Calculated properties

compound & system & method & remark & VBM relative to wurtzite, aligned at the anions [eV] & ΔEc relative to wurtzite (anion-aligned) [eV] \\
\hline
zincblende BeO with 25% Mg cation substitution & zero stress, one Be36Mg12O48 special quasirandom structure (SQS) & HSE06 on r2SCAN+rVV10 geometries & not checked against measurements & -0.10 & -0.22 \\